DFT results

crystal	symmetry	case	functional	remark	relaxation energy (charge +3, from the geometry of charge +2) [eV]	Huang Rhys factor (charge +3, from the geometry of charge +2)	effective phonon energy (charge +3, along the +3/+2 configuration coordinate) [meV]	relaxation energy (charge +2, from the geometry of charge +3) [eV]	Huang Rhys factor (charge +2, from the geometry of charge +3)	effective phonon energy (charge +2, along the +3/+2 configuration coordinate) [meV]
monoclinic HfO2	P21/c	interstitial Mo, net spin 1 μB at charge +3 and 2 μB at charge +2, in a metastable form at charge +2	HSE06	a lower electronic state was found; such values missed their lab check	1.50	45	29	1.38	58	20